First-principles data

solid In(acac)3, molecular crystal, space group P21/c, 4 formula units per primitive cell, hypothetical packing copied from the Cr analogue by rev-vdW-DF2 (remark: this method missed its lab check on differences between like compounds; melting and decomposition are ignored; this method overstates metal-organics' vapor pressures, on average over tenfold; a very soft mode may overstate the entropy and pressure; this functional's sublimation energies depend on the pseudopotentials) -> log₁₀(P_sat/Pa) at 75 °C 0.1, log₁₀(P_sat/Pa) at 125 °C 2.6, log₁₀(P_sat/Pa) at 175 °C 4.6
solid Pb2(hmds)2(OiPr)2, molecular crystal, space group P-1, 1 formula unit per primitive cell by PBE0-D4//rev-vdW-DF2 (remark: the same calculation in rev-vdW-DF2 missed its lab check on differences between like compounds; melting and decomposition are ignored; this method overstates metal-organics' vapor pressures, on average over tenfold) -> log₁₀(P_sat/Pa) at 25 °C -5.5, log₁₀(P_sat/Pa) at 150 °C 1.5, log₁₀(P_sat/Pa) at 200 °C 3.3, log₁₀(P_sat/Pa) at 250 °C 4.7, sublimation temperature at 1 Torr vapor pressure 439 K
solid Cr(C7H5F3)(CO)3 (C7H5F3 has SMILES FC(F)(F)c1ccccc1), molecular crystal, space group P21/c, 4 formula units per primitive cell by r2SCAN-D4//rev-vdW-DF2 (remark: the same calculation in rev-vdW-DF2 missed its lab check on differences between like compounds; melting and decomposition are ignored; this method overstates metal-organics' vapor pressures, on average over tenfold; a free molecule wasn't fully relaxed; a very soft mode may overstate the entropy and pressure) -> log₁₀(P_sat/Pa) at 25 °C 0.2, log₁₀(P_sat/Pa) at 75 °C 2.5, log₁₀(P_sat/Pa) at 125 °C 4.3, sublimation temperature at 1 Torr vapor pressure 338 K
solid Al2(C6H14NO)2(Me)4 (C6H14NO has SMILES CC(C)N([O-])C(C)C), molecular crystal, space group P-1, 1 formula unit per primitive cell by PBE0-D4//rev-vdW-DF2 (remark: the same calculation in rev-vdW-DF2 missed its lab check on differences between like compounds; melting and decomposition are ignored; this method overstates metal-organics' vapor pressures, on average over tenfold; a very soft mode may overstate the entropy and pressure) -> log₁₀(P_sat/Pa) at 25 °C -0.3, log₁₀(P_sat/Pa) at 125 °C 4.2, log₁₀(P_sat/Pa) at 175 °C 5.7, log₁₀(P_sat/Pa) at 225 °C 6.8, sublimation temperature at 1 Torr vapor pressure 344 K
solid Mn(C7H11)(PMe3)(CO)2 (C7H11 has SMILES C=C(C)[CH-]C(=C)C), molecular solid crystallizing in Pnma with 4 formula units in the primitive cell by r2SCAN-D4//rev-vdW-DF2 (remark: the same calculation in rev-vdW-DF2 missed its lab check on differences between like compounds; melting and decomposition are ignored; this method overstates metal-organics' vapor pressures, on average over tenfold; a very soft mode may overstate the entropy and pressure) -> log₁₀(P_sat/Pa) at 25 °C 0.0, log₁₀(P_sat/Pa) at 50 °C 1.3, log₁₀(P_sat/Pa) at 100 °C 3.4, log₁₀(P_sat/Pa) at 150 °C 5.0, sublimation temperature at 1 Torr vapor pressure 341 K
solid Os(C9H5F3N3)2(CO)2 (C9H5F3N3 has SMILES FC(F)(F)c1cc(-c2ccccn2)[n-]n1), molecular crystal, sp. gr. P2/c, Z_prim = 4, one ordered configuration of the disordered crystal by rev-vdW-DF2 (remark: this method missed its lab check on differences between like compounds; melting and decomposition are ignored; this method overstates metal-organics' vapor pressures, on average over tenfold; a very soft mode may overstate the entropy and pressure; this functional's sublimation energies depend on the pseudopotentials) -> log₁₀(P_sat/Pa) at 25 °C -8.7, log₁₀(P_sat/Pa) at 175 °C 0.3, log₁₀(P_sat/Pa) at 225 °C 2.0, log₁₀(P_sat/Pa) at 275 °C 3.4, sublimation temperature at 1 Torr vapor pressure 502 K
solid Zn2(C5Me5)2, molecular crystal, space group P-1, 2 formula units per primitive cell by rev-vdW-DF2 (remark: this method missed its lab check on differences between like compounds; melting and decomposition are ignored; this method overstates metal-organics' vapor pressures, on average over tenfold; a very soft mode may overstate the entropy and pressure; this functional's sublimation energies depend on the pseudopotentials) -> log₁₀(P_sat/Pa) at 100 °C -0.3
solid MgNb2(C2H6O)2(OEt)12 (C2H6O has SMILES CCO), molecular crystal, space group P-1, 1 formula unit per primitive cell, an ordered model of a disordered crystal by rev-vdW-DF2 (remark: this method missed its lab check on differences between like compounds; melting and decomposition are ignored; this method overstates metal-organics' vapor pressures, on average over tenfold; this functional's sublimation energies depend on the pseudopotentials) -> log₁₀(P_sat/Pa) at 25 °C -7.8, log₁₀(P_sat/Pa) at 125 °C -0.2, log₁₀(P_sat/Pa) at 175 °C 2.3, log₁₀(P_sat/Pa) at 225 °C 4.3, sublimation temperature at 1 Torr vapor pressure 443 K
solid Bi(C7H14NS2)3 (C7H14NS2 has SMILES CCCCN(CC)C(=S)[S-]), crystal of discrete molecules packed in P1̄, 2 f.u. in the primitive cell by PBE0-D4//rev-vdW-DF2 (remark: the same calculation in rev-vdW-DF2 missed its lab check on differences between like compounds; melting and decomposition are ignored; this method overstates metal-organics' vapor pressures, on average over tenfold; a very soft mode may overstate the entropy and pressure) -> log₁₀(P_sat/Pa) at 25 °C -17.9, log₁₀(P_sat/Pa) at 350 °C 3.0, log₁₀(P_sat/Pa) at 400 °C 4.4, log₁₀(P_sat/Pa) at 450 °C 5.6, sublimation temperature at 1 Torr vapor pressure 595 K
solid Hg(SiMe3)2, molecular crystal, space group Ccce, 4 formula units per primitive cell by r2SCAN+rVV10//rev-vdW-DF2 (remark: the same calculation in rev-vdW-DF2 missed its lab check on differences between like compounds; melting and decomposition are ignored; a very soft mode may overstate the entropy and pressure) -> log₁₀(P_sat/Pa) at 25 °C -0.6, log₁₀(P_sat/Pa) at 75 °C 1.7, log₁₀(P_sat/Pa) at 125 °C 3.5, sublimation temperature at 1 Torr vapor pressure 358 K
solid Ag4(C10H17N2)4 (C10H17N2 has SMILES CC1(C)CC2CC(C)(C)[N-]C2=N1), molecular crystal, space group Fddd, 2 formula units per primitive cell, an ordered model of a disordered crystal by PBE0-D4//rev-vdW-DF2 (remark: the same calculation in rev-vdW-DF2 missed its lab check on differences between like compounds; melting and decomposition are ignored; this method overstates metal-organics' vapor pressures, on average over tenfold) -> log₁₀(P_sat/Pa) at 25 °C -11.7, log₁₀(P_sat/Pa) at 275 °C 3.1, log₁₀(P_sat/Pa) at 325 °C 4.6, log₁₀(P_sat/Pa) at 375 °C 5.8, sublimation temperature at 1 Torr vapor pressure 519 K
solid Hf(C11H19O2)4 (C11H19O2 has SMILES CC(C)C(=O)C=C([O-])CC(C)(C)C), molecular crystal, space group C2/c, 2 formula units per primitive cell by rev-vdW-DF2 (remark: this method missed its lab check on differences between like compounds; melting and decomposition are ignored; this method overstates metal-organics' vapor pressures, on average over tenfold; a very soft mode may overstate the entropy and pressure; this functional's sublimation energies depend on the pseudopotentials) -> log₁₀(P_sat/Pa) at 25 °C -13.3, log₁₀(P_sat/Pa) at 200 °C -0.3, log₁₀(P_sat/Pa) at 250 °C 1.7
solid Hf2(C8H14NO2)2(OiPr)6 (C8H14NO2 has SMILES COCCN=C(C)C=C(C)[O-]), 1-formula-unit primitive cell of a hypothetical P1̄ molecular crystal, packed as in the analogous Zr compound by r2SCAN-D4//rev-vdW-DF2 (remark: the same calculation in rev-vdW-DF2 missed its lab check on differences between like compounds; melting and decomposition are ignored; this method overstates metal-organics' vapor pressures, on average over tenfold) -> log₁₀(P_sat/Pa) at 25 °C -5.1, log₁₀(P_sat/Pa) at 125 °C 1.5, log₁₀(P_sat/Pa) at 175 °C 3.8, log₁₀(P_sat/Pa) at 225 °C 5.5, sublimation temperature at 1 Torr vapor pressure 410 K
solid Hf(C6H10NO2)2(OtBu)2 (C6H10NO2 has SMILES CC([O-])=CC(=O)N(C)C), molecular solid, C2/c, 2 f.u. per primitive cell, assumed isostructural with the titanium analogue by PBE0-D4//rev-vdW-DF2 (remark: the same calculation in rev-vdW-DF2 missed its lab check on differences between like compounds; melting and decomposition are ignored; this method overstates metal-organics' vapor pressures, on average over tenfold; a very soft mode may overstate the entropy and pressure) -> log₁₀(P_sat/Pa) at 25 °C -0.7, log₁₀(P_sat/Pa) at 75 °C 2.5, log₁₀(P_sat/Pa) at 125 °C 4.9, log₁₀(P_sat/Pa) at 175 °C 6.7, sublimation temperature at 1 Torr vapor pressure 342 K
solid W(C9H14N2)(CO)5 (C9H14N2 has SMILES C=CCN1[C-]=[N+](CC=C)CC1), crystal of discrete molecules packed in P21/c, 4 f.u. in the primitive cell by rev-vdW-DF2 (remark: this method missed its lab check on differences between like compounds; melting and decomposition are ignored; this method overstates metal-organics' vapor pressures, on average over tenfold; this functional's sublimation energies depend on the pseudopotentials) -> log₁₀(P_sat/Pa) at 25 °C -3.2, log₁₀(P_sat/Pa) at 75 °C 0.0, log₁₀(P_sat/Pa) at 125 °C 2.3, log₁₀(P_sat/Pa) at 175 °C 4.1, sublimation temperature at 1 Torr vapor pressure 393 K
solid Hf2(C6H15NSi)2(NMe2)4 (C6H15NSi has SMILES CC(C)(C)[Si](C)(C)[N-2]), crystal of discrete molecules packed in P21/c, 2 f.u. in the primitive cell by r2SCAN+rVV10//rev-vdW-DF2 (remark: the same calculation in rev-vdW-DF2 missed its lab check on differences between like compounds; melting and decomposition are ignored) -> log₁₀(P_sat/Pa) at 25 °C -7.6, log₁₀(P_sat/Pa) at 125 °C -0.6, log₁₀(P_sat/Pa) at 175 °C 1.7, log₁₀(P_sat/Pa) at 225 °C 3.5, sublimation temperature at 1 Torr vapor pressure 459 K